DFT results

Fe<sub>6</sub>Co<sub>3</sub>PtNi<sub>2</sub> (P4/mmm), Pd-on-Ni substitution, 12.5% Pd-doped / DFT-PBEsol / electronic density of states near the Fermi level (within about 0.4 eV): 0.969 states/eV per atom / spin polarization ratio near the Fermi energy: -54.03 % / cell spin magnetic moment: 90.34 Bohr magnetons / largest single-site spin moment (m<sub>max</sub>): 2.772 Bohr magnetons
SrAgO<sub>2</sub> (P4/mmm) / AM05 / electronic density of states near the Fermi level (within about 0.4 eV): 0.170 states/eV per atom
NiAu<sub>5</sub>In<sub>4</sub> (P-1), Ga-on-In substitution (next to 4 Au and 2 Ni), sublattice concentration 1/12 / r2SCAN+SOC / electronic density of states near the Fermi level (within about 0.4 eV): 0.378 states/eV per atom
Fe<sub>3</sub>PtNi<sub>4</sub> (R-3m), neutral Fe-on-Pt antisite defect, 32 atoms/cell / HISS (remark: doubtful: the cells may be in different spin or electronic states, so their differences needn't come from the stated change) / electronic density of states near the Fermi level (within about 0.4 eV): 0.244 states/eV per atom / spin polarization ratio near the Fermi energy: -29.96 % / cell spin magnetic moment: 54.77 Bohr magnetons / largest single-site spin moment (m<sub>max</sub>): 3.345 Bohr magnetons